Simulation summary

Task: estimate the PBE result for a thin (100)-oriented layer of W3Mo2 (approx. thickness: 13 Å, orientation: {211} (parent cubic basis), substitution: Nb for outermost W).
Answer: work function 3.64 eV

Q: What does PBE give for the (111) surface of Cu (space group Fm-3m) (4.2 Å film)?
A: The work function is 4.70 eV.
Experimentally, the (111) surface of Cu (Fm-3m) has a work function of 4.94 eV (fcc, single crystal, (111) face, photoemission).

Task: estimate the r2SCAN result for a (11-20) slab of HfNbCrN3 (space group P3m1, No. 156) (7.9 Å thick film) (remark: doubtful).
Answer: work function 3.47 eV

Task: estimate the RPBE result for a (010) slab of Ta6CN5 (space group Amm2, No. 38) (9.1 Å thick film).
Answer: work function 4.30 eV

Task: estimate the PBEsol result for a neutral Se vacancy (site 1 of 3) in a sheet of Sb4SSe5 (20-atom cell).
Answer: work function 4.62 eV

Q: What does PBEsol give for a (0001) slab of hcp Sc (space group P63/mmc, No. 194) (12.7 Å thick film)?
A: The work function is 3.54 eV.
In the lab, Sc (hcp, P63/mmc) shows a work function of 3.5 eV.

Q: What does PBE give for a (010) slab of NbWMo (space group Fmm2, No. 42) (6.8 Å thick film)?
A: The work function is 4.85 eV.

Q: What does PBE give for a (001) slab of HfTi2N3 (space group Immm, No. 71) (18.5 Å thick film)?
A: The work function is 3.25 eV.

Task: estimate the PBEsol result for a (110) slab of TiTaRu2 (space group Fm-3m, No. 225) (4.4 Å thick film).
Answer: work function 4.44 eV

Task: estimate the optB88-vdW result for a (100) slab of CoPd (space group Pmmn, No. 59) (5.3 Å thick film).
Answer: work function 4.57 eV

Task: estimate the PBEsol result for a (010) slab of CoNiSi2 (space group Pmc21, No. 26) (5.7 Å thick film).
Answer: work function 4.40 eV

Task: estimate the PBEsol result for a (11-20) slab of HfNbCN (space group R3m, No. 160) (6.3 Å thick film).
Answer: work function 3.67 eV

Task: estimate the WC result for the (010) surface of orthorhombic InS (space group Pnnm) (10.7 Å film).
Answer: work function 4.37 eV

Task: estimate the r2SCAN result for a (111) film of Au (about 7 Å thick, with Ni for the outermost Au).
Answer: work function 4.74 eV

Task: estimate the optB88-vdW result for the (110) surface of CsCl-type RuSi (space group Pm-3m) (12.3 Å film).
Answer: work function 5.31 eV

Q: What does PBEsol give for a (001) slab of fcc Pd (13.8 Å thick film)?
A: The work function is 5.14 eV.
Experiment gives Pd (Fm-3m) a work function of 5.1 eV (approximate value, as contact metal).

Task: estimate the LDA result for a sheet of Cd2AsBr (space group R3m) (3 layers) (remark: doubtful).
Answer: work function 5.00 eV

Task: estimate the HSE06 result for a two-dimensional crystal of In2SbCl (space group P-6m2, No. 187) (2L).
Answer: work function 4.91 eV

Task: estimate the PBE result for a (010) slab of WMo (space group Imma, No. 74) (6.7 Å thick film).
Answer: work function 4.89 eV

Task: estimate the PBE+D3(BJ) result for a two-dimensional crystal of ZrTe2 (space group P-3m1, No. 164) (1L nanosheet).
Answer: work function 4.84 eV

Task: estimate the PW91 result for a (001) slab of Mo2Fe (space group Fmmm, No. 69) (19.3 Å thick film).
Answer: work function 4.59 eV

Q: What does PBE give for a (11-20) slab of NiPd (space group R-3m, No. 166) (6.6 Å thick film)?
A: The work function is 4.35 eV.

Q: What does PBEsol give for a (10-10) slab of stage-1 LiC6 (3.7 Å thick film)?
A: The work function is 6.23 eV.

Q: What does vdW-DF-cx give for a (111) slab of NiCu2 (space group Fm-3m, No. 225) (9.5 Å thick film)?
A: The work function is 5.24 eV.

Task: estimate the PBE result for a (111) slab of L12 PdNi3 (4.2 Å thick film).
Answer: work function 5.04 eV

Q: What does LDA give for a (11-20) slab of beta-MoSi2 (space group P6222, No. 180) (3.8 Å thick film)?
A: The work function is 4.91 eV.
Experimentally, MoSi2 (I4/mmm) has a work function of 4.5 eV (approximate mid-value of reported values).

Q: What does PBEsol give for a (100) slab of ThSb2 (space group P4/nmm, No. 129) (10.9 Å thick film)?
A: The work function is 4.07 eV.

Task: estimate the PBE result for a (110) slab of ZrTiSi4 (space group F222, No. 22) (4.3 Å thick film).
Answer: work function 3.65 eV

Task: estimate the PBEsol result for a (11-20) slab of ScHfSi (space group P63/mmc, No. 194) (9.3 Å thick film).
Answer: work function 3.27 eV

Q: What does PBE give for a (010) slab of W2MoGe3Si3 (space group Cm, No. 8) (4.6 Å thick film)?
A: The work function is 4.51 eV.

Task: estimate the PBEsol result for a (100) slab of rutile VO2 (11.3 Å thick film).
Answer: work function 5.72 eV
Measurements on VO2 (P21/c) find a work function of 4.81 eV.

Task: estimate the PBE result for a (11-20) slab of WC-type MoN (8.5 Å thick film).
Answer: work function 4.30 eV
Measurements on MoN (phase not stated) find a work function of 5.33 eV (capacitor top electrode material).